DFT results

Formula; Space group; Theory; Bulk modulus [GPa]
In3AlN4; I-42m; r2SCAN+rVV10; 160
rhombohedral ordered GaSn0.5Ge0.5Te; R3m, No. 160; r2SCAN+rVV10; 31
monoclinic Nb7C6; C2/m, No. 12; r2SCAN; 258
hexagonal ScS (scandium monosulfide); P6_3/mmc, No. 194; PBEsol; 109
Pa2Ni8CuSi; Pmmm; r2SCAN; 195
orthorhombic TcSb2; Pnnm, No. 58; r2SCAN; 113
orthorhombic Zr3Re10N20; Pnnm, No. 58; r2SCAN; 233
trigonal NaSr4Ni4PtCu2; P-3m1, No. 164; r2SCAN+rVV10; 36
Th2Tc3CoSi4; Ibam; r2SCAN; 159
orthorhombic TiSnO4; Pbcn, No. 60; r2SCAN; 214
NaCa3Hf4N8; R-3m; r2SCAN; 168
orthorhombic Ba6Zn2MnHfMo2O18; Immm, No. 71; r2SCAN+U; 141